Simulation summary

crystal, space group, system, measured, functional, calculated direct band gap [eV]
Al1 B1 N2, P3m1, -, -, HSE06@PBE, 6.139
Ag2 O6 W1 Zr1, R-3, -, -, DFT (PBEsol), 1.443
InGa2ScN4, P3m1, +1% uniaxial strain along [0001], -, DFT (PBEsol), 1.079
O2 Zr1, P42/nmc, uniaxial strain ∥ [100]: -0.8%, "O2 Zr1 (tetragonal, P42/nmc): smallest direct gap 5.87 eV (film, nanostructure, 5 nm layers in Al2O3 nanolaminate, Al2O3 absorption subtracted, optical transmission and reflection)", DFT (PBEsol), 4.082